Within r²SCAN, the rhombohedral TlBe₂BO₃F₂ (011̄2) surface (space group R32) (top layer F, then Be, from the bulk band edges) is found to have an E_vac − E_VBM of 6.34 eV. Within r2SCAN+rVV10, the tetragonal Cd₄Te₂SeS (110) surface (space group I4̄2m) (top layer Cd₂SeS, then Cd₂Te₂, from the bulk band edges) is found to have an E_vac − E_VBM of 5.59 eV. Within HSE06, the monoclinic RuMgO₄ (001) surface (space group P2/c) (top layer half a plane of O, then half a plane of O, O, MgRu, O, O, O and O, from the bulk band edges) is found to have an E_vac − E_VBM of 8.16 eV. the orthorhombic AgSrAsO₄ (010) surface (space group Cmcm) (top layer half a plane of O, then Ag, from the bulk band edges) was studied in HSE06, where its E_vac − E_VBM equals 7.55 eV. the monoclinic Ta₂Sr₃O₈ (001) surface (space group C2/c) (top layer half a plane of Sr, then O, O, Ta, O, O, Sr, O, O, Ta, O, O, 2 Sr and O, from the bulk band edges) was studied in HSE06, where its E_vac − E_VBM equals 6.97 eV. Within HSE06, the (1-12) surface of YSc3(BO3)4 (space group P-1) (ending in 3 O over O, from the bulk band edges) is found to have an E_vac − E_VBM of 8.12 eV. Within r²SCAN, the orthorhombic GaCu₂DySr₂O₇ (411) surface (space group Ima2) (top layer Sr, then Cu₂O₄ (out of Cu₂O₅) and Dy₂O, from the bulk band edges) (remark: 4f levels left out) is found to have an E_vac − E_VBM of 4.56 eV. Within r²SCAN, the tetragonal NbNdNaKO₅ (100) surface (space group P4/nmm) (top layer 2 O, then KNaNdNbO, from the bulk band edges) (remark: 4f levels left out) is found to have an E_vac − E_VBM of 4.30 eV.